A film, in (0001) orientation, of CoPd (~8 Å thick ({111} of the parent cubic lattice), outermost Pd replaced by Ru) was studied in DFT-PBEsol, where its work function equals 5.28 eV.
Within rVV10, a 2D form of InRhF6 (space group C2/m) (3 layers thick) is found to have an energy of cleavage of 0.35 J m⁻².
The (10-10) surface of Sc2GeSe (space group R-3m) (6.6 Å thick film) was studied in DFT-PBEsol, where its density of electronic states g(E) within roughly 0.2 eV on either side of the Fermi level equals 0.642 states/eV per atom.
Within DFT-PBEsol, IrCo4 (space group I4/mmm) is found to have a stiffness matrix element C13 of 187.8 GPa, a stiffness matrix element C33 of 305.5 GPa, a stiffness matrix element C44 of 187.6 GPa, a maximum atom-resolved spin moment of 1.692 Bohr magnetons, a ν_VRH of 0.266 and a longitudinal wave velocity of the polycrystalline aggregate of 5.783 km s⁻¹.
The (100) surface of CaPdPtGe2 (space group P4/nmm) (8.6 Å film) was studied in DFT-r2SCAN, where its density of electronic states g(E) within roughly 0.2 eV on either side of the Fermi level equals 0.517 states/eV per atom.
Within DFT-HSE06, the (11-20) surface of ordered CdS0.4Se0.6 (space group R3m) (6.3 Å thick film) is found to have an average nearest-neighbor distance of 2.547 Å, a slab thickness between the outermost nuclei of 4.690 Å and a minimum nearest-neighbour distance of 2.464 Å.
A neutral O vacancy (site 1 of 5) in CoBiAsO5 (space group P-1) (32-atom cell) was studied in DFT-r2SCAN, where its total spin magnetic moment of the cell equals 12 Bohr magnetons and its maximum atom-resolved spin moment equals 2.638 Bohr magnetons.
LaPdSb2 (space group P4/nmm) was studied in HISS+SOC, where its density of electronic states g(E) within roughly 0.2 eV on either side of the Fermi level equals 0.474 states/eV per atom.
Within DFT-PBEsol, In2Al2NAs3 (space group Pmm2) is found to have a density of electronic states g(E) within roughly 0.4 eV on either side of the Fermi level of 0.067 states/eV per atom.
Within DFT-PBEsol, a neutral Sc vacancy (site 2 of 2) in Y2Sc3GaN6 (space group C2/m) (36-atom supercell) (remark: doubtful: it relaxed to a cell whose proportions differ from the given one's by over 8%) is found to have a computed widest band gap in the vicinity of the Fermi level of 0.842 eV and a computed energy separation between the highest filled and lowest empty states of 0.000 eV.
Within DFT-r2SCAN, Au2SnSb2 (space group R-3m) is found to have a ΔHf of -0.04 eV atom⁻¹.
Sc3RuGa2Al2Zn (space group Amm2) was studied in SG4, where its density of electronic states g(E) within roughly 0.4 eV on either side of the Fermi level equals 0.687 states/eV per atom and its Sc3RuGa2Al3–Sc3RuGa2Zn3 mixing energy (P-62m endmembers as reference) equals 0.137 meV/atom.